At the r2SCAN level, the (210) facet of InPd4Si in Pnma, No. 62 shows a vacuum work function of 4.72 eV.
Experimentally, SnSe (α, Pnma) has a shear modulus of 16 GPa and a Young's modulus of 39 GPa. According to r2SCAN, NaCl-type tin monoselenide has a shear modulus μ of 32 GPa and a Young's modulus (Y) of 80 GPa.
At the r2SCAN+rVV10 level, HgMgGe2As4 in I-4, No. 82 shows a bulk elastic modulus of 63 GPa.
According to PBEsol, InRu3V2 in P4/mmm, No. 123 has a cell volume per atom of 14.2 Å³ per atom.
At the r2SCAN level, Al4BaS7 in Pmn2_1, No. 31 shows a density of 2.82 g/cm^3, a ΔE vs. competing phases of -1 meV per atom and an atomisation energy per atom of 4.62 eV per atom.
At the r2SCAN level, the (201) facet of GaPt5Mn2 in Pbam, No. 55 shows a γ_surf of 1.62 J m⁻².
At the r2SCAN+rVV10 level, the (131) facet of Pt5Fe in Cmmm, No. 65 shows a vacuum work function of 5.52 eV.
According to r2SCAN, Ni4Cu3NaO12 in Im-3, No. 204 has a calculated bandgap of 0.00 eV.
According to HSE06, Ba2O5S in I4/mcm, No. 140 has a calculated E_g^dir of 3.61 eV.
At the r2SCAN level, the (20-25) facet of Al3FeLu2 in R-3m, No. 166 shows a vacuum work function of 3.51 eV.
According to r2SCAN, Cr3CoMg2S8 in R-3m, No. 166 has a highest magnetic moment on any atom of 2.76 μ_B, a net magnetization of 0.00 T and a magnetic energy difference ΔE = E_other − E_FM (lowest-energy other order) of -4 meV per magnetic atom.
According to HSE06, TiHoO3Cl in C2/m, No. 12 (remark: 4f levels left out) has a calculated bandgap of 4.92 eV.
At the the RPA on the spins' coupling (on r2SCAN+U's orbitals) level, FeC2O4·2H2O in C2/c, No. 15 (remark: too small to rank the orders) shows an energy of antiparallel relative to parallel spins in the random phase approximation of -4 meV per magnetic atom.
According to r2SCAN+rVV10, LiBrO4·3H2O in P6_3mc, No. 186 has a bulk elastic modulus of 27 GPa.
According to r2SCAN, ScRuSi in P-62m has a shear modulus μ of 108 GPa and a Young's modulus (Y) of 268 GPa.
At the r2SCAN+rVV10 level, La3SbN2 in P2_1/m, No. 11 shows a cell volume per atom of 24.0 Å³ per atom.